Calculated properties

| crystal | symmetry | case | functional | remark | result |
|---|---|---|---|---|---|
| periclase (MgO) | - | Ga$_\text{Mg}$-Ti$_\text{Mg}$ pair | r2SCAN | - | metastable (1+/0) CTL above the VBM 4.61 eV; metastable (0/1-) CTL above the VBM 4.89 eV |
| alpha-quartz GeO$_2$ | P3$_1$21 | Y$_\text{Ge}$ defect | PBE0 | Y_Ge can rearrange into a lower defect; the host may rearrange around Y_Ge(+1); the host may rearrange around Y_Ge(+2); a lower state of Y_Ge(+2) may be missing | (2+/1+) CTL above the VBM 0.93 eV |